Simulation summary

At the r2SCAN meta-GGA level, PaIr3 in Pm-3m shows a density of 20.00 g/cm³, an energy above competing phases of -222 meV/atom, a cohesive energy of 7.83 eV/atom and a states at Fermi level of 0.42 per eV per atom. At the r2SCAN+rVV10 level, hexagonal NbNaSe2 in P63/mmc shows a density of 5.65 g/cm³, an energy above competing phases of 12 meV/atom and a cohesive energy of 4.52 eV/atom. At the r2SCAN meta-GGA level, cubic Os3FeNb4Sb4 in P-43m shows a density of 10.66 g/cm³, an energy above competing phases of 15 meV/atom and a cohesive energy of 5.75 eV/atom. At the r2SCAN meta-GGA level, tetragonal GaLa7N4 in P4/mmm shows a density of 6.54 g/cm³, an energy above competing phases of 46 meV/atom, a cohesive energy of 5.26 eV/atom and a states at Fermi level of 0.51 per eV per atom. At the r2SCAN meta-GGA level, trigonal Be3Pt2Ni in P-3m1 shows a density of 12.50 g/cm³, an energy above competing phases of 10 meV/atom, a cohesive energy of 5.25 eV/atom and a states at Fermi level of 0.32 per eV per atom. At the r2SCAN meta-GGA level, orthorhombic Zn9Li6N8 in Imm2 shows a density of 5.31 g/cm³, an energy above competing phases of 29 meV/atom and a cohesive energy of 2.93 eV/atom. According to r2SCAN+rVV10, orthorhombic Au3Ba3C16 in Pmm2 has a density of 6.17 g/cm³, an energy above competing phases of 31 meV/atom, a cohesive energy of 6.64 eV/atom and a states at Fermi level of 0.25 per eV per atom. At the r2SCAN meta-GGA level, tetragonal GaCd5Cu2S8 in P-42m shows a density of 4.68 g/cm³, an energy above competing phases of 57 meV/atom, a cohesive energy of 3.14 eV/atom and a states at Fermi level of 0.37 per eV per atom. According to r2SCAN meta-GGA, cubic SnSrNaSe in F-43m has a density of 4.06 g/cm³, an energy above competing phases of 181 meV/atom and a cohesive energy of 3.31 eV/atom. At the r2SCAN meta-GGA level, orthorhombic TiNiSi in Pnma shows a density of 5.76 g/cm³, an energy above competing phases of -82 meV/atom, a cohesive energy of 5.52 eV/atom and a states at Fermi level of 0.12 per eV per atom. According to r2SCAN+rVV10, rhombohedral Y2ScO4HSe in R-3m has a density of 4.91 g/cm³, an energy above competing phases of 99 meV/atom and a cohesive energy of 6.35 eV/atom. According to r2SCAN meta-GGA, orthorhombic Ru2ThBaSi2 in Pmma has a density of 7.46 g/cm³, an energy above competing phases of 144 meV/atom, a cohesive energy of 5.67 eV/atom and a states at Fermi level of 0.61 per eV per atom. According to r2SCAN+rVV10, tetragonal Pb2RbBr5 in I4/mcm has a density of 5.88 g/cm³, an energy above competing phases of -22 meV/atom and a cohesive energy of 3.13 eV/atom. According to r2SCAN meta-GGA, rhombohedral TlBO3 in R-3c has a density of 7.58 g/cm³, an energy above competing phases of -33 meV/atom and a cohesive energy of 5.06 eV/atom. According to r2SCAN meta-GGA, monoclinic BaSi2O2N2 in P21/c has a density of 4.40 g/cm³, an energy above competing phases of -7 meV/atom and a cohesive energy of 6.09 eV/atom. According to r2SCAN+rVV10, tetragonal Y2Ge2SCl in P4/nmm has a density of 5.22 g/cm³, an energy above competing phases of 54 meV/atom, a cohesive energy of 5.13 eV/atom and a states at Fermi level of 0.13 per eV per atom. According to r2SCAN+rVV10, orthorhombic GaZnSbTe in Pmn21 has a density of 5.63 g/cm³, an energy above competing phases of 25 meV/atom and a cohesive energy of 2.85 eV/atom. At the r2SCAN+rVV10 level, NaInTe2 in R-3m shows a density of 5.49 g/cm³, an energy above competing phases of 33 meV/atom and a cohesive energy of 2.89 eV/atom. According to r2SCAN meta-GGA, D03 Fe3Ge has a density of 8.38 g/cm³, an energy above competing phases of 65 meV/atom, a cohesive energy of 4.48 eV/atom and a states at Fermi level of 0.71 per eV per atom. According to r2SCAN+U, orthorhombic FeMnCaO4 in Pnma has a density of 4.75 g/cm³. As measured, BaBePO4F (babefphite) has a density of 4.31 g/cm³. According to r2SCAN meta-GGA, monoclinic BaBePO4F in P21/c has a density of 4.01 g/cm³ and a cohesive energy of 5.83 eV/atom. According to r2SCAN meta-GGA, tetragonal Cu15Sb4BS20 in I-4 has a density of 4.69 g/cm³, an energy above competing phases of 20 meV/atom, a cohesive energy of 3.66 eV/atom and a states at Fermi level of 0.32 per eV per atom. At the r2SCAN meta-GGA level, Tl2Si2O7 in P21/c shows a density of 6.84 g/cm³ and a cohesive energy of 5.02 eV/atom. At the r2SCAN meta-GGA level, triclinic W4Y9LiO24 in P-1 shows a density of 6.33 g/cm³, an energy above competing phases of 54 meV/atom and a cohesive energy of 6.91 eV/atom. At the r2SCAN+rVV10 level, triclinic K12As4O17 in P1 shows a density of 3.04 g/cm³, an energy above competing phases of 40 meV/atom and a cohesive energy of 4.00 eV/atom. As measured, ZnAs2O4 (P21/c) has a density of 4.62 g/cm³ (leiteite, single crystal). At the r2SCAN+rVV10 level, leiteite ZnAs2O4 shows a density of 4.70 g/cm³, an energy above competing phases of -16 meV/atom and a cohesive energy of 4.18 eV/atom. According to r2SCAN meta-GGA, β-Li3TaO4 in C2/c has a density of 5.93 g/cm³, an energy above competing phases of -26 meV/atom and a cohesive energy of 5.72 eV/atom. At the r2SCAN meta-GGA level, tetragonal Hg2Zr in P4/mmm shows a density of 10.16 g/cm³, an energy above competing phases of 203 meV/atom, a cohesive energy of 2.16 eV/atom and a states at Fermi level of 0.80 per eV per atom. According to r2SCAN meta-GGA, tetragonal GaFe8 in I4/mmm has a density of 7.96 g/cm³, an energy above competing phases of 18 meV/atom, a cohesive energy of 4.50 eV/atom and a states at Fermi level of 0.54 per eV per atom. According to r2SCAN meta-GGA, CuNi15Th16N32 in I4/m has a density of 10.33 g/cm³, an energy above competing phases of 38 meV/atom, a cohesive energy of 6.09 eV/atom and a states at Fermi level of 0.21 per eV per atom. At the r2SCAN meta-GGA level, hexagonal Zn6Au4Ba in P-6m2 shows a density of 10.65 g/cm³, an energy above competing phases of 45 meV/atom, a cohesive energy of 2.59 eV/atom and a states at Fermi level of 0.45 per eV per atom. According to DFT-LDA, tetragonal Al2ReWGe2 in P4mm has a density of 11.09 g/cm³, an energy above competing phases of 30 meV/atom and a states at Fermi level of 0.26 per eV per atom.